{"formula": "the reaction CH3CH2I* → CH2CH2I* + H* on W(110)", "xc": "optB88-vdW//rev-vdW-DF2", "remark": "not checked against measurements", "energy of reaction with all species adsorbed separately [eV]": -0.41}